bare NiAl(110), C atom (bonded to O and 2 C, and to Ni of the surface) of intact adsorbed acetone, coverage 1.08 per nm² by r2SCAN ΔSCF on r2SCAN+rVV10 geometries (remark: not checked against measurements) -> core-level C 1s binding-energy shift (relative to C bonded to O and 2 C in gaseous acetone, after adding the adsorbate-free surface's work function) -4.05 eV, initial-state part of the C 1s shift (relative to C bonded to O and 2 C in gaseous acetone, after adding the adsorbate-free surface's work function) 0.07 eV, final-state (screening) part of the C 1s shift (relative to C bonded to O and 2 C in gaseous acetone, after adding the adsorbate-free surface's work function) -4.12 eV
β-Si3N4(0001) with 6.0 NH2 and 6.0 NH per nm², C atom (bonded to 3 H and C; one of 2 alike) of intact adsorbed ZnEt2, coverage 0.67 per nm² by r2SCAN ΔSCF on r2SCAN+rVV10 geometries (remark: not checked against measurements) -> core-level C 1s binding-energy shift (relative to C bonded to 3 H and C in gaseous ZnEt2) -1.78 eV, initial-state part of the C 1s shift (relative to C bonded to 3 H and C in gaseous ZnEt2) -0.82 eV, final-state (screening) part of the C 1s shift (relative to C bonded to 3 H and C in gaseous ZnEt2) -0.96 eV
adsorbate-free Ru(0001), C atom (in C13H17HfO; bonded to H, 2 C and Hf, and to Ru of the surface; one of 2 alike) of reacted Hf(MeCp)2Me(OMe) (split into C13H17HfO (on Ru) and CH3 (on Ru)), coverage 0.63 × 10¹⁴ cm⁻² by RPBE ΔSCF on r2SCAN+rVV10 geometries (remark: not checked against measurements; other products may be lower) -> core-level C 1s binding-energy shift (relative to C bonded to H, 2 C and Hf in gaseous Hf(MeCp)2Me(OMe), 1.41, 1.42 and 2.54 Å from its heavy neighbours, after adding the adsorbate-free surface's work function) -0.19 eV
adsorbate-free Pt(111), C atom (in C9H9O3Ru; bonded to O and Ru) of the adsorbed product of the step Ru(dmbd)(CO)3 → C9H9O3Ru* + H* (Ru(dmbd)(CO)3 dissociates at a C-H bond of one of the diene's methyls; dmbd = 2,3-dimethylbutadiene), coverage 0.94 × 10¹⁴ cm⁻² by PBEsol ΔSCF on r2SCAN+rVV10 geometries (remark: not checked against measurements; the program warned about the relaxation's electronic state; the product may have lower forms) -> chemical shift ΔEb of the C 1s photoelectron line, aligned to vacuum by adding the pre-adsorption work function and referred to C attached to O and Ru in gas-phase Ru(dmbd)(CO)3 -0.78 eV
bare monoclinic HfO2(-111), C atom (bonded to 2 C and N) of intact adsorbed aniline, coverage 0.76 per nm² by HSE06 ΔSCF on r2SCAN+rVV10 geometries (remark: not checked against measurements) -> C 1s XPS chemical shift with respect to aniline in the gas phase (C bonded to N and 2 C) -0.04 eV
α-cristobalite SiO2(101) with 4.9 single silanols per nm², C atom (in a molecule with no bond to the surface; bonded to H and 2 O) of intact adsorbed HCOOH, coverage 0.61 per nm² by r2SCAN ΔSCF on r2SCAN+rVV10 geometries (remark: not checked against measurements; less sure, as electrons probably drifted into a level that the hole pulls down) -> ΔEb(C 1s) relative to the C site with bonds to H and 2 O in an isolated HCOOH molecule -0.19 eV, final-state (screening) part of the C 1s shift (relative to C bonded to H and 2 O in gaseous HCOOH) -1.05 eV
adsorbate-free Ir(111), C atom (in CH3; bonded to 3 H, and to Ir of the surface) of the adsorbed product of the step GaMe3 → GaMe2* + Me*, coverage 0.98 × 10¹⁴ cm⁻² by PBEsol ΔSCF on r2SCAN+rVV10 geometries (remark: not checked against measurements; the product may have lower forms) -> C 1s CLS (ref.: C bonded to 3 H and Ga in GaMe3 gas, WF of adsorbate-free surface added) -1.21 eV
dimerized Si(100) (2×1) with a monolayer of H, one on each dimer atom, C atom (in CO; bonded to O, and to 2 Si of the surface) of reacted CO (inserted into a surface Si-Si bond), coverage 0.85 × 10¹⁴ cm⁻² by HSE06 ΔSCF on r2SCAN+rVV10 geometries (remark: not checked against measurements; other products may be lower; less sure, as electrons probably drifted into a level that the hole pulls down) -> C 1s binding energy minus that of C bonded to O in gaseous CO -6.10 eV
adsorbate-free Mo(110), C atom (bonded to H, N and C, and to Mo of the surface; one of 2 alike) of intact adsorbed 1,3-dimethylimidazol-2-ylidene, coverage 0.89 × 10¹⁴ cm⁻² by RPBE ΔSCF on r2SCAN+rVV10 geometries (remark: not checked against measurements) -> core-level C 1s binding-energy shift (relative to C bonded to H, C and N in gaseous IMe, after adding the adsorbate-free surface's work function) -1.17 eV
nitrided SiO2 on the polar faces of 4H-SiC, C atom (bonded to 1 H at 1.10 Å and 3 Si at 1.92 to 1.96 Å; bonded to the added H; 3.9 Å into the 4H-SiC from the interface at the Si face (0001) of 4H-SiC) at interstitial H (charge +1; 4.5 Å into the 4H-SiC from the interface at the Si face (0001) of 4H-SiC) in a stack by r2SCAN ΔSCF on HSE06 geometries (remark: atoms' shifts narrowly missed their lab check; one small model of the interface) -> shift in the carbon 1s core-electron binding energy from its mean inside the pristine 4H-SiC 1.56 eV
clean GaAs(110), C atom (bonded to 3 H and C) of intact adsorbed acetic acid, coverage 0.74 × 10¹⁴ cm⁻² by HSE06 ΔSCF on r2SCAN+rVV10 geometries (remark: not checked against measurements) -> C 1s CLS vs. the C site with 3 H and one C as bonded neighbors in gas-phase AcOH -0.70 eV
clean RuAl(110), C atom (in C10H9Ru; bonded to 2 C and Ru, and to Ru of the surface) of reacted RuCp2 (split into C10H9Ru (on Al and Ru) and H (on Ru)), coverage 1.00 × 10¹⁴ cm⁻² by r2SCAN ΔSCF on r2SCAN+rVV10 geometries (remark: not checked against measurements; other products may be lower) -> C 1s core-level shift relative to C bonded to H, 2 C and Ru in gas-phase RuCp2 (adsorbate-free surface's work function added) -0.90 eV, initial-state part of the C 1s shift (relative to C bonded to H, 2 C and Ru in gaseous RuCp2, after adding the adsorbate-free surface's work function) 1.81 eV, final-state (screening) part of the C 1s shift (relative to C bonded to H, 2 C and Ru in gaseous RuCp2, after adding the adsorbate-free surface's work function) -2.71 eV
adsorbate-free Al(111), C atom (in C2H5; bonded to 2 H and C, and to Al of the surface) of reacted ZnEt2 (split into C2H5Zn (on Al) and C2H5 (on Al)), coverage 0.91 × 10¹⁴ cm⁻² by PBEsol ΔSCF on r2SCAN+rVV10 geometries (remark: not checked against measurements; other products may be lower) -> core-level C 1s binding-energy shift (relative to C bonded to 2 H, C and Zn in gaseous ZnEt2, after adding the adsorbate-free surface's work function) -2.23 eV
monoclinic ZrO2 (P21/c), C on O's site next to interstitial H, charge -1, on the O site with 4 Zr at 2.15 to 2.27 Å, atom: C with 1 H at 1.10 Å, 4 Zr at 2.19 to 2.26 Å and 5 O at 2.67 to 2.80 Å, part of the defect by PBEsol ΔSCF on r2SCAN geometries (remark: such values missed their lab check; less sure, as charge may have moved towards the hole) -> ΔEB(C 1s) relative to C_i (q = +4) -10.14 eV
hydroxylated α-Al2O3(0001) surface with 15.3 bridging OH groups per nm², C atom (in C4H12NSi; bonded to 3 H and C; one of 3 alike) of the adsorbed product of the step O-H* + SiH2(NHtBu)2 → O-SiH2(NHtBu)* + tBuNH2, coverage 0.73 × 10¹⁴ cm⁻² by HSE06 ΔSCF on r2SCAN+rVV10 geometries (remark: not checked against measurements; the product may have lower forms) -> core-level C 1s binding-energy shift (relative to C bonded to 3 H and C in gaseous SiH2(NHtBu)2) -0.69 eV
hydroxylated anatase TiO2(001) surface (4.7 terminal OH/nm²), C atom (bonded to H, O and 2 C) of intact adsorbed iPrOH, coverage 0.78 × 10¹⁴ cm⁻² by PBEsol ΔSCF on r2SCAN+rVV10 geometries (remark: not checked against measurements; the real surface's full reconstruction is left out) -> core-level C 1s binding-energy shift (relative to C bonded to H, O and 2 C in gaseous iPrOH) -0.24 eV
(2×1)-reconstructed Si0.5Ge0.5(100) with each dimer atom capped by a single H, C atom (in C2H5; bonded to 3 H and C) of reacted ZnEt2 (split into C2H5Zn (on Ge) and C2H5 (on Si)), coverage 0.82 × 10¹⁴ cm⁻² by HSE06 ΔSCF on r2SCAN+rVV10 geometries (remark: not checked against measurements; one random arrangement of the alloy; other products may be lower) -> core-level C 1s binding-energy shift (relative to C bonded to 3 H and C in gaseous ZnEt2) -0.64 eV
bare W(110), C atom (in C6H15O3Si; bonded to 3 H and C; one of 3 alike) of reacted Si(OEt)4 (split into C6H15O3Si (on W) and C2H5O (on W)), coverage 0.88 per nm² by RPBE ΔSCF on r2SCAN+rVV10 geometries (remark: not checked against measurements; other products may be lower) -> core-level C 1s binding-energy shift (relative to C bonded to 3 H and C in gaseous Si(OEt)4, after adding the adsorbate-free surface's work function) -0.75 eV
adsorbate-free Rh(111), C atom (bonded to 3 H and Al) of intact adsorbed AlMe2Cl, coverage 1.01 × 10¹⁴ cm⁻² by RPBE ΔSCF on r2SCAN+rVV10 geometries (remark: not checked against measurements; partly dissociated, with a bond stretched by over 18%; at best metastable, as a reacted form is lower) -> C 1s core-level shift with respect to C bound to 3 H and Al in gaseous dimethylaluminum chloride, after addition of the adsorbate-free surface work function -1.82 eV
adsorbate-free Cu(111), C atom (in C5CrO5; bonded to O and Cr) of reacted Cr(CO)6 (split into C5CrO5 (on Cu) and CO (on Cu)), coverage 1.14 × 10¹⁴ cm⁻² by r2SCAN ΔSCF on r2SCAN+rVV10 geometries (remark: not checked against measurements; other products may be lower; a charge-transfer final state, so the main line may lie higher) -> ΔBE(C 1s) vs. C bonded to O and Cr in Cr(CO)6(g), bare-surface work function added -2.62 eV, final-state (screening) part of the C 1s shift (relative to C bonded to O and Cr in gaseous Cr(CO)6, after adding the adsorbate-free surface's work function) -2.36 eV
uncovered (111) face of CoSi2 with a terminal silicon–cobalt–silicon trilayer, C atom (bonded to 2 H and 2 C; one of 2 alike) of intact adsorbed BuSH, coverage 0.91 × 10¹⁴ cm⁻² by RPBE ΔSCF on r2SCAN+rVV10 geometries (remark: not checked against measurements; the hole is probably overscreened in this small cell) -> core-level C 1s binding-energy shift (relative to C bonded to 2 H and 2 C in gaseous BuSH, 1.52 and 1.53 Å from its heavy neighbours, after adding the adsorbate-free surface's work function) -0.76 eV
amorphous InGaZnO4 surface at a coverage of 6.9 OH per nm², C atom (bonded to 2 H, C and Al; one of 3 alike) of intact adsorbed AlEt3, coverage 0.86 × 10¹⁴ cm⁻² by r2SCAN ΔSCF on r2SCAN+rVV10 geometries (remark: not checked against measurements; one small patch, and a learned potential made the glass; the surface is metastable, as it has a lower form; at best metastable, as a reacted form is lower) -> XPS chemical shift of C 1s with respect to C bound to 2 H, C and Al in gaseous triethylaluminium -1.52 eV, initial-state part of the C 1s shift (relative to C bonded to 2 H, C and Al in gaseous AlEt3) -0.64 eV, final-state (screening) part of the C 1s shift (relative to C bonded to 2 H, C and Al in gaseous AlEt3) -0.88 eV
adsorbate-free Co(0001), C atom (in CH3; bonded to 3 H, and to 3 Co of the surface) of reacted SiMe3Cl (split into C2H6Si (on Co), CH3 (on Co) and Cl (on Co)), coverage 1.19 × 10¹⁴ cm⁻² by r2SCAN ΔSCF on r2SCAN+rVV10 geometries (remark: not checked against measurements; other products may be lower) -> C 1s core-level shift relative to C bonded to 3 H and Si in gas-phase SiMe3Cl (adsorbate-free surface's work function added) -1.30 eV, initial-state part of the C 1s shift (relative to C bonded to 3 H and Si in gaseous SiMe3Cl, after adding the adsorbate-free surface's work function) 1.95 eV, final-state (screening) part of the C 1s shift (relative to C bonded to 3 H and Si in gaseous SiMe3Cl, after adding the adsorbate-free surface's work function) -3.25 eV